Simulation summary

When H₂S₃SeV₂ (Pm) is calculated with HSE06+D3(BJ), the onset energy of strong light absorption (abs. coeff. 10/μm) is 2.639 eV, the R at 589 nm is 36.95 %, the refractive index at a wavelength of 589 nm is 4.100, the Im(ñ) at 589 nm is 0.004, the refractive index at a wavelength of 193 nm is 1.578 and the Im(ñ) at 193 nm is 2.547. When Ca₄NPd₂ (I4/mmm) is calculated with DFT (PBEsol), the min. optical phonon freq. at Γ (imag. as negative) is 61.49 cm-1.